Computed values

## tetragonal AsCu2PZr8 (P4/m), at 10 GPa
OFR2 results
density of states within about 0.4 eV of the Fermi energy: 0.823 states/eV per atom

## Sc2Au (I4/mmm)
TPSS results
density of states within about 0.2 eV of the Fermi energy: 1.843 states/eV per atom
mean Fermi speed: 2.113 10⁵ m/s

## hexagonal Ag3AsCa3P2 (P-6)
PET-MAD-S 1.6 (machine-learned potential) results
lowest optical-branch frequency at the BZ center (negative for an imaginary mode): 71.33 cm^-1

## hexagonal CdCsSb (P63mc)
MACE-MPA-0 (machine-learned potential) results
volume per atom: 45.6 A^3/atom

## trigonal Co2FeMnNi8 (P-31m)
r²SCAN+rVV10 results
total magnetic moment per atom: 1.30 Bohr magnetons per atom

## hexagonal palladium(II) selenide (P63/mmc)
LDA (VWN) results
density of states within about 0.2 eV of the Fermi energy: 0.482 states/eV per atom

## monoclinic Ni7Ta (C2/m), NM calculation
SCAN+rVV10 results
remark: doubtful: it includes the strain energy of another functional's geometry
ΔE relative to the ferromagnetic (FM) start: 20.17 meV per Ni atom

## trigonal Al2As3Ga4P3 (P3m1)
PBEsol results
formation energy from the elements: -0.40 eV/atom

## ZrTi2VC4 (C2/m), -1.2% biaxial strain in the (001) plane
GFN1-xTB (tight binding) results
volume per atom: 9.7 A^3/atom

## triclinic Au2PbSn3Sr3 (P1), Cm-ordered, unlike-pair fraction 67%
PBEsol results
volume per atom: 28.3 A^3/atom

## orthorhombic Ba6HfO14Sn3 (Amm2)
r²SCAN results
me*: 0.46 m₀

## tetragonal CrCu2Pd5 (I4/mmm)
r²SCAN results
remark: not the ground state
formation energy from the elements: -0.13 eV/atom